{"compound": "trigonal Ir₂Pt₇", "space_group": "P3̄1m", "method": "SevenNet-0 (machine-learned potential)", "bulk modulus [GPa]": 258}
{"compound": "tetragonal Au₄Pd₄Ge", "space_group": "I4/mmm", "method": "DFT-PBEsol", "bulk modulus [GPa]": 174}